Compound; Case; Functional; Remark; Result
the aqueous cleavage of the Ga-O bond of Ga(OH)2(H2O)-OSn(OH)3 (a cluster model of an oxide of In, Ga, Zn or Sn, such as IGZO or ITO) by oxalic acid; 3 further explicit waters, etchant at 1 mol/L, a path on which the metal first binds the new group; r²SCAN-D4/SMD//B3LYP-D4; "this method missed its lab check; the change with temperature is unreliable; the metal has fewer neighbors than in many solids, so may react far more easily than its film; the metal may hold too few waters; ωB97M-V's barriers on metals are below measured ones; forms with a further bridge, which can be much lower, were left out"; log10 of the pseudo-first-order Eyring rate constant per bond in s⁻¹ at 80 °C and 1 mol/L etchant 5.4
amorphous In-Ga oxide (In:Ga = 1:1); "O atom (bonded to 3 In and 1 Ga; 3.09 Å from the defect) at an O vacancy (charge 0; the missing O was bonded to 1 In and 2 Ga; nearest metals Ga at 1.5 Å, In at 1.6 Å, Ga at 2.6 Å, Ga at 3.3 Å and In at 3.4 Å)"; r2SCAN; "not checked against measurements; a learned potential made the glass; with the core hole its sign may differ"; "initial-state ΔBE(O 1s) vs. the O mean in the defect-free film 0.64 eV; O 1s binding energy shift in the initial-state approximation, relative to the same atom without the defect -0.17 eV"
gas-phase ligand exchange Rh(hfac)(CO)2 + Si2H6 → RhH(CO)2 + CF3C(O)CHC(CF3)OSiH2SiH3; hfac: hexafluoroacetylacetonate; transition-state theory with Eckart tunneling on PW6B95-D3(BJ)//ωB97X-D3(BJ); not checked against measurements; "log10(k∞/cm³ molecule⁻¹ s⁻¹) at 100 °C -29.9; log10(k∞/cm³ molecule⁻¹ s⁻¹) at 200 °C -26.7; log10(k∞/cm³ molecule⁻¹ s⁻¹) at 300 °C -24.6; log10(k∞/cm³ molecule⁻¹ s⁻¹) at 400 °C -23.1"
a shorted capacitor of polar (Pca21) Hf0.5Zr0.5O2 (001) between W(110) electrodes; 8 cation planes thick, ordered alloy, bcc W strained to fit the film, abrupt single-domain model, polarization counted from cubic fluorite, polarized from bottom to top, with one added O atom between cation planes 1 and 2 from the bottom, one per 79 Å², neutral cell, planes counted from the interface that the polarization points away from; r²SCAN+rVV10; not checked against measurements; "ΔE_band relative to EF at cation plane no. 7 (defective − defect-free) 0.19 eV; ΔE_band relative to EF at cation plane no. 8 (defective − defect-free) -0.01 eV"